Calculated properties

trigonal Mg2Sb3B4F25 [P3] was studied in r2SCAN+rVV10, where its bulk modulus B equals 31 GPa.
orthorhombic Ir3V2MgSb3 [Imm2] was studied in r²SCAN, where its calculated Eg equals 0.30 eV.